SnGeSe2 (Pmc21), -4.5% uniaxial strain along [100], other dimensions held by DFT (LDA) -> strain energy E_s 15.09 meV per atom, σ_uniaxial (tensile > 0) -4.504 GPa
hexagonal La2O2S (P-3m1), +0.75% isotropic strain within the (0001) plane by RPBE (remark: without LO-TO splitting) -> highest optical phonon frequency at Γ 390 cm^-1
SnPtS4 (P2/m) by r²SCAN+D3(BJ) -> ΔE_f -0.56 eV/atom
hexagonal SiO2 (P6_222), +3% equibiaxial strain in (10-10), other strain components zero by non-SCC DFTB (tight binding) -> strain energy E_s 23.94 meV per atom, average in-plane stress (tensile positive) 9.326 GPa
orthorhombic In4PAs2Sb (Amm2), applied [001]–[100] shear of +4.5% by DFT-PBEsol -> mean NN distance 2.613 Å, minimum first-shell coordination distance d_min of As 2.612 Å, longest center-to-vertex distance in the As coordination polyhedron 2.691 Å
tetragonal Sr2ZrTiO6 (P4/mcc) by PW91 -> ΔE_f -3.39 eV/atom
hexagonal TiOsP (P-62m), -3% equibiaxial strain in (10-10), other strain components zero by PET-OMat-S (machine-learned potential) -> strain energy E_s 45.25 meV per atom, average in-plane stress (tensile positive) -18.56 GPa
Cu6TaNbS8 (P-42m) by PET-OMAD-S (machine-learned potential) -> shear modulus (VRH average) 25.01 GPa, Hill Young's modulus E_H 62.70 GPa, C11 94.97 GPa, C12 16.15 GPa, C13 16.13 GPa, C33 94.87 GPa
In2Hf2O7 (C2/m), at 6 GPa by PET-OMAD-S (machine-learned potential) -> mean atomic volume 12.0 A^3/atom
monoclinic InGaO3 (Cm), -3.6% strain applied along the [010] axis by DFT-r2SCAN -> effective mass of electrons 0.21 m0
tetragonal TlAsGe2N4 (I-4), 4 GPa by DFT (LDA) -> N(E) within ~0.2 eV of E_F 0.698 states/eV per atom
cubic TiSiO4 (F-43m) by PBEsol+U -> theoretical bandgap energy 4.20 eV